DFT results

iridium (Ir) [No. 225], free-standing (110) nanofilm (thickness 1.36 nm), 10-layer slab at 300 K, current in the [1-10] direction / RPBE on rescaled r2SCAN geometries (remark: not checked against measurements) / ballistic-limit G/W (chemical potential shift Δμ = -0.2 eV) 25.7 G₀/nm / ballistic-limit G/W (chemical potential shift Δμ = -0.1 eV) 26.6 G₀/nm / ballistic-limit G/W (chemical potential shift Δμ = +0.1 eV) 26.5 G₀/nm / ballistic-limit G/W (chemical potential shift Δμ = +0.2 eV) 28.5 G₀/nm